[HSE06] CaPdAl6 (P4/mmm, tetragonal), Cu incorporated on the Pd sublattice, 1 out of 4 (remark: doubtful: it includes the strain energy of another functional's geometry): substitutional energy = 1.90 eV
[PBEsol] Pd3In7 (Im-3m, cubic), Na incorporated on the In sublattice (7-fold site), 1 out of 28: substitutional energy = 0.76 eV